Simulation summary

| formula | symmetry | theory | net magnetization [Bohr magnetons per atom] |
|---|---|---|---|
| LiAgGaAlO4 | #7 | HSE06 | 0.00 |
| ordered MgTe0.8Se0.2 | #160 | HSE06+D3 | 0.00 |